First-principles data

rev-vdW-DF2 gives cyclo[CH(SiCl)CHCHCHCH] adsorbed on Si/Ti-terminated C54-TiSi2(131) (axes a < b < c) (remark: some starts fell apart, so it may be short-lived) a d(Cl_ads–Ti_surf), shortest of 2.48 Å, a d(Si_ads–Ti_surf), shortest of 2.45 Å, a shortest bond from adsorbate Si to surface Si of 2.50 Å, a d(C_ads–Si_surf), shortest of 1.98 Å, a d(C_ads–Ti_surf), shortest of 2.27 Å and a Cl–Si bond distance in the adsorbate of 2.30 Å.
r2SCAN+rVV10 predicts that MoO2Cl2 adsorbed on bare TiN(100) (coverage 0.86 per nm², intact) has a length of the shortest adsorbate-to-surface Cl-Ti bond of 2.46 Å, a length of the shortest adsorbate-to-surface Mo-N bond of 2.02 Å, a length of the shortest adsorbate-to-surface O-Ti bond of 1.92 Å, a maximum change in Mo–Cl bond length upon adsorption of 0.289 Å and a maximum change in Mo–O bond length upon adsorption of 0.183 Å.